{"compound": "barium titanium niobium oxide BaTi2Nb2O6", "space_group": "P4/mmm", "system": "neutral Nb vacancy (V_Nb), supercell size: 33 atoms, reference: pure elements", "method": "r²SCAN+D3(BJ)", "formation energy [eV]": 2.63}
{"compound": "intermetallic YScRhNi", "space_group": "F-43m", "system": "neutral Sc-on-Rh antisite defect (Sc_Rh), supercell size: 32 atoms, reference: pure elements", "method": "HSE06", "remark": "doubtful: it includes the strain energy of another functional's geometry", "formation energy [eV]": 3.33}
{"compound": "zirconium titanium nitride Zr2TiN", "space_group": "Immm", "system": "neutral interstitial C (C_i), supercell size: 36 atoms, reference: pure elements", "method": "PBEsol", "formation energy [eV]": -1.83}
{"compound": "GaAlPSb", "space_group": "P-4m2", "system": "neutral Al-on-Ga antisite, 32-atom cell, from the pure elements", "method": "SevenNet-l3i5 (machine-learned potential)", "formation energy [eV]": -0.26}